With HSE06, on r²SCAN's cells, we obtain for orthorhombic CsKTe (No. 61) a dE_g/d(ln V) (HSE06) of -1.53 eV and a dE_g/dP (HSE06) of 145.6 meV per GPa.

With HSE06, on r²SCAN+rVV10's cells, we obtain for CsAu3S2 (P-3m1) a dE_g/d(ln V) (HSE06) of 3.09 eV and a dE_g/dP (HSE06) of -175.8 meV per GPa.

Calculations on scheelite-type AgReO4 with HSE06, on r²SCAN's cells yield a dE_g/d(ln V) (HSE06) of 5.83 eV and a dE_g/dP (HSE06) of -120.7 meV per GPa.

With HSE06 under pressure (with r²SCAN+rVV10's cells and pressures), we obtain for rhombohedral K3Na2Se4I (No. 166) a dE_g/d(ln V) (HSE06) of -0.33 eV and a HSE06 volume deformation potential of the minimum direct band gap of -0.33 eV.

Calculations on monoclinic BaSr3SiI4 (No. 12) with HSE06, on r²SCAN's cells yield a dE_g/d(ln V) (HSE06) of 3.09 eV and a dE_g/dP (HSE06) of -192.1 meV per GPa.

With HSE06 under pressure (with r²SCAN's cells and pressures), we obtain for tetragonal Cs2HgCl4 (No. 139) a dE_g/d(ln V) (HSE06) of 4.31 eV and a HSE06 volume deformation potential of the minimum direct band gap of 1.10 eV.

Calculations on orthorhombic K2HgSn (No. 63) with HSE06 under pressure (with r²SCAN's cells and pressures) yield a dE_g/d(ln V) (HSE06) of 0.85 eV and a HSE06 volume deformation potential of the minimum direct band gap of 0.28 eV.

With HSE06 under pressure (with r²SCAN's cells and pressures), we obtain for triclinic Cs2NaP7 (No. 1) a dE_g/d(ln V) (HSE06) of -0.75 eV and a HSE06 volume deformation potential of the minimum direct band gap of -0.08 eV.

With HSE06 under pressure (with r²SCAN's cells and pressures), we obtain for orthorhombic Rb2NaInP2 (No. 72) a dE_g/d(ln V) (HSE06) of -3.77 eV and a HSE06 volume deformation potential of the minimum direct band gap of -4.27 eV.

With HSE06 under pressure (with r²SCAN's cells and pressures), we obtain for Cs4K2(O2)3 (Immm) a dE_g/d(ln V) (HSE06) of -3.01 eV and a HSE06 volume deformation potential of the minimum direct band gap of -3.12 eV.

With HSE06 under pressure (with PBEsol's cells and pressures), we obtain for RbCdBrCl2 (P4/mbm) a dE_g/d(ln V) (HSE06) of -3.65 eV and a HSE06 volume deformation potential of the minimum direct band gap of -3.64 eV.

Calculations on LiTlHfSe3 (Cmcm) with HSE06 under pressure (with r²SCAN's cells and pressures) yield a dE_g/d(ln V) (HSE06) of 3.01 eV, a HSE06 volume deformation potential of the minimum direct band gap of 3.32 eV and a magnitude of the band gap volume deformation potential (HSE06) of 3.01 eV.

Calculations on monoclinic Ba3As2S8 (No. 15) with HSE06, on r²SCAN's cells yield a dE_g/d(ln V) (HSE06) of 2.89 eV and a dE_g/dP (HSE06) of -91.9 meV per GPa.

With HSE06 under pressure (with r²SCAN's cells and pressures), we obtain for rhombohedral Ca4In2Te5 (No. 166) a dE_g/d(ln V) (HSE06) of 8.02 eV and a HSE06 volume deformation potential of the minimum direct band gap of 3.20 eV.

Calculations on monoclinic Te3O8 (No. 5) with HSE06 under pressure (with r²SCAN's cells and pressures) yield a dE_g/d(ln V) (HSE06) of -7.45 eV and a HSE06 volume deformation potential of the minimum direct band gap of -6.15 eV.

Calculations on hexagonal Cs4CdSe3 (No. 174) with HSE06, on r²SCAN's cells yield a dE_g/d(ln V) (HSE06) of -1.27 eV and a dE_g/dP (HSE06) of 128.8 meV per GPa.